{"compound": "rhombohedral HfS2", "space_group": "R-3m, No. 166", "system": "two-dimensional structure, layer number N = 1", "method": "mTASK", "average electron effective mass [m₀]": 0.45}
{"compound": "Ir2RhNiAl4", "space_group": "P4mm", "system": "neutral Ir-on-Ni antisite, 32-atom cell", "method": "TM", "D(E) averaged from about 0.4 eV below to about 0.4 eV above E_F [states/eV per atom]": 0.306}
{"compound": "monoclinic ordered Ta0.25Nb1.75N3", "space_group": "Pm, No. 6", "method": "PET-OMAD-S (machine-learned potential)", "Hill shear modulus [GPa]": 154.0, "isotropic Young's modulus in the Voigt–Reuss–Hill (VRH) scheme [GPa]": 396.5, "highest Gamma-point phonon wavenumber of the calculated cell [1/cm]": 726.8, "VRH Poisson's ratio": 0.288, "aggregate compressional wave velocity V_P [km s⁻¹]": 7.817, "polycrystalline transverse sound velocity [km s⁻¹]": 4.268}
{"compound": "KSb2Se4", "space_group": "P-1", "system": "S substituting for Se (site 1 of 4), 1 in 16", "method": "DFT-HSE06", "remark": "doubtful: it includes the strain energy of another functional's geometry", "substitutional energy [eV]": 0.06}
{"compound": "trigonal Al3InAs3Sb", "space_group": "P3m1, No. 156", "system": "(11-20) surface plane, 8.3 Å thick film", "method": "DFT (LDA)", "conduction band minimum below the vacuum level [eV]": 3.86}
{"compound": "orthorhombic AlCuPt2", "space_group": "Pmmm, No. 47", "system": "Ag_Cu, substitution level 1/8", "method": "PET-MAD-S 1.6 (machine-learned potential)", "substitutional energy [eV]": 0.72}
{"compound": "trigonal AlGaIn4P6", "space_group": "P3m1, No. 156", "system": "V_In⁰ (site 1 of 4), 48-atom supercell, elemental reference states", "method": "DFT (LDA)", "remark": "doubtful: it includes the strain energy of another functional's geometry", "formation energy [eV]": 4.10}
{"compound": "rhombohedral Al4Co2Ir", "space_group": "R-3m, No. 166", "method": "PET-OMat-S (machine-learned potential)", "softest optical mode frequency at q = 0 (negative if unstable) [1/cm]": 147.9}
{"compound": "monoclinic SnHfS4", "space_group": "P2_1/m, No. 11", "method": "rev-vdW-DF2", "volume [Å³/atom]": 22.7}
{"compound": "perovskite CrGdO3", "method": "DFT-HSE06", "remark": "not the ground state; doubtful: it includes the strain energy of another functional's geometry", "heat of formation [eV atom⁻¹]": -3.01}
{"compound": "cubic Cu4HfMg", "space_group": "F-43m, No. 216", "system": "Co_Cu, substitution level 1/16", "method": "MS-B86bl", "remark": "doubtful: it includes the strain energy of another functional's geometry", "substitutional energy [eV]": 0.18}
{"compound": "tetragonal AlIr2TaSr", "space_group": "I-4m2, No. 119", "system": "Zn_Al, substitution level 1/5", "method": "DFT-r2SCAN", "substitutional energy [eV]": 1.01}